## the fcc Ir(111) / 7 atomic planes of N-terminated rock-salt TiN(111) / fcc Ir(111) junction, listed from the bottom up, matched at 16:13:16 surface cells, strained by up to 0.5%, each crystal's close-packed rows turned from the last one's by 14° then 14°, the two leads twinned
r2SCAN results
remark: an idealized interface; a lower structure may exist
net Bader charge per area of the lower Ir: 3.3 e/nm²
net Bader charge per area of the TiN: -6.5 e/nm²
net Bader charge per area of the upper Ir: 3.2 e/nm²

## fcc Ir(111)/bcc W(110)/fcc Ir(111) trilayer with a spacer 7 atomic planes thick, stacking sequence from the bottom, 15:14:15 surface-cell match, coherency strain at most 1.8%, relative azimuthal rotation of close-packed rows between neighbours 11° then 11°, twin relationship between the leads
r2SCAN results
remark: an idealized interface
net Bader charge per area of the lower Ir: -5.2 e/nm²
net Bader charge per area of the W: 10.3 e/nm²
net Bader charge per area of the upper Ir: -5.1 e/nm²

## fcc Ir(111) / 1 atomic plane of hcp Ru(0001) / fcc Ir(111) junction, listed from the bottom up, strained by up to 0.4%, close-packed rows parallel, the two leads twinned
r2SCAN results
remark: an idealized interface
net Bader charge per area of the lower Ir: -1.7 e/nm²
net Bader charge per area of the Ru: 3.4 e/nm²
net Bader charge per area of the upper Ir: -1.7 e/nm²

## the fcc Ir(111) / Si-terminated fluorite NiSi2(111) junction, listed from the bottom up, matched at 13:7 surface cells, strained by up to 1.4%, each crystal's close-packed rows turned from the last one's by 5°
r2SCAN results
remark: an idealized interface
net Bader charge per area of the lower Ir: -5.8 e/nm²
net Bader charge per area of the upper NiSi2: 5.8 e/nm²

## fcc Ir(111) / one sheet of 2H-MoS2 / fcc Ir(111) junction, listed from the bottom up, matched at 4:3:4 surface cells, strained by up to 0.7%, each crystal's close-packed rows turned from the last one's by 30° then 30°, the two leads aligned, taking the sheet's zigzag rows
r²SCAN+rVV10 results
remark: an idealized interface
net Bader charge per area of the lower Ir: 0.8 e/nm²
net Bader charge per area of the 2H-MoS2: -1.6 e/nm²
net Bader charge per area of the upper Ir: 0.8 e/nm²

## fcc Ir(111) / L12 Al3Sc(111) junction, sequence from the lowest layer up, 13:3 near-coincidence of surface cells, strains within 1.1%, 16° rotation between one crystal's close-packed rows and the next's
r2SCAN results
remark: an idealized interface
net Bader charge per area of the lower Ir: -12.3 e/nm²
net Bader charge per area of the upper Al3Sc: 12.3 e/nm²

## interface between fcc Ir(111) and CsCl-type RuSi(110), bottom-to-top order, commensurate at 13:7 surface unit cells, ≤1% strain, close-packed directions aligned
r2SCAN results
remark: an idealized interface
net Bader charge per area of the lower Ir: -4.0 e/nm²
net Bader charge per area of the upper RuSi: 4.0 e/nm²

## fcc-Ir(111)/B20-CoSi(001) interface, sequence from the lowest layer up, 15:5 near-coincidence of surface cells, strains within 1%, 3° rotation between one crystal's close-packed rows and the next's
r2SCAN results
remark: an idealized interface
net Bader charge per area of the lower Ir: -4.6 e/nm²
net Bader charge per area of the upper CoSi: 4.6 e/nm²